Simulation summary

Compound	Symmetry	System	Functional	Remark	Result
SrMgPtGa<sub>2</sub>	#44	-	TM	-	electronic DOS in a window of about ±0.2 eV centered on the Fermi energy 0.542 states/eV per atom
(100)-oriented Ni<sub>5</sub>Zn<sub>2</sub>As surface	#139	9.0 Å thick layer	rMS-RPBEl	-	electronic DOS in a window of about ±0.2 eV centered on the Fermi energy 0.841 states/eV per atom
PdAu<sub>4</sub>Ag<sub>3</sub>	-	(100) surface slab, film thickness ca. 10 Å, Miller indices {110} in the underlying tetragonal lattice, Cd substitution at the outermost Ag positions	optPBE-vdW	doubtful	electronic DOS in a window of about ±0.2 eV centered on the Fermi energy 0.285 states/eV per atom
NpFe2Si2	I4/mmm	(100) surface, 7.8 Å film	r²SCAN	doubtful: the cell isn't fully relaxed	electronic DOS in a window of about ±0.2 eV centered on the Fermi energy 0.753 states/eV per atom; spin polarization ratio near the Fermi energy 6.35 %; largest single-site spin moment (m<sub>max</sub>) 3.679 Bohr magnetons